Calculated properties

low-density a-InGaZnO4 (ρ = 5.24 g/cm³), O atom (bonded to 1 Ga and 2 Zn; to 1 In, 1 Ga and 2 Zn without the defect; 2.41 Å from the defect) at interstitial H (charge -1; as a hydroxyl; nearest metals Ga at 2.4 Å, Zn at 2.5 Å, Ga at 3.1 Å, Ga at 3.6 Å and Zn at 3.6 Å)
functional: r2SCAN
remark: such values missed their lab check; a learned potential made the glass; it may ionize in a larger cell; metals trap two of the electrons, and in HSE06 such forms are almost never as stable as charge +1; includes a lasting rearrangement of the glass; the sign means little, as η is near 1
NQCC C_Q for ¹⁷O: -4.94 MHz
η (EFG): 0.95